{"formula": "OH-terminated α-cristobalite SiO2(101) with 4.9 OH nm⁻² as single silanols", "case": "reaction O-AlEt(OH)* + H2O → O-Al(OH)2* + C2H6 (co-reactant's ligand exchange; following O-H* + AlEt3 → O-AlEt2* + C2H6 and then O-AlEt2* + H2O → O-AlEt(OH)* + C2H6; the grafted Al is bonded to one O and one OH of the surface), 1.63 nm² cell", "xc": "HSE06-D3(BJ)//r2SCAN+rVV10", "calculated band gap of the thin slab before the reaction step (surface states included) [eV]": 5.81, "slab HOMO energy vs. vacuum before reaction [eV]": -7.08, "position of the initial slab's lowest empty electronic state relative to E_vac [eV]": -1.27, "calculated thin-slab band gap with surface states for the activated complex [eV]": 6.30, "calculated thin-slab Eg including surface states after reaction and desorption of any gaseous byproduct [eV]": 7.36, "slab HOMO energy vs. vacuum after reaction (any gas-phase product removed) [eV]": -8.65}